DFT results

monoclinic CoMnO4 (C2/m, no. 12) / MGGAC / largest spin moment on one atom: 2.901 μB
monoclinic VTa2O6 (C2/m, no. 12), (0 1 0) facet, t_film = 3.7 Å / HSE06 / largest spin moment on one atom: 2.326 μB
monoclinic SnSi2N4 (Cc, no. 9), neutral Sn vacancy (V_Sn), simulation box of 28 atoms / r2SCAN (remark: doubtful) / largest spin moment on one atom: 0.606 μB
Ga2V2O7 (C2/m), (110) surface, 14.6 Å film / r2SCAN / largest spin moment on one atom: 1.309 μB